{"formula": "breakdown of CCHCH₂CCCHC already adsorbed on iridium (111) into CHCCCH₂CHC* and adsorbed C", "xc": "RPBE//rev-vdW-DF2", "remark": "not checked against measurements", "reaction energy at infinite separation of the adsorbed species [eV]": 0.13}
{"formula": "a-Al₂O₃ with OH coverage of 7.2 nm⁻²", "case": "Ti atom (bonded to 4 F, and to 3 O of the surface) of intact adsorbed TiF4, adsorption density 0.90 nm⁻²", "xc": "r2SCAN ΔSCF on r2SCAN+rVV10 geometries", "remark": "its lab check passed, but had no case like this; one small patch, and a learned potential made the glass; the surface is metastable, as it has a lower form; partly dissociated, with a bond stretched by over 18%; its calibration, in a metal, may not carry over; a bond of the surface opens; less sure, as electrons probably drifted into a level that the hole pulls down; less sure for a transition metal in a compound", "Ti 2p3/2 binding energy (referenced to the vacuum level of the adsorbate-free surface, calibrated to one measured line) [eV]": 464.10}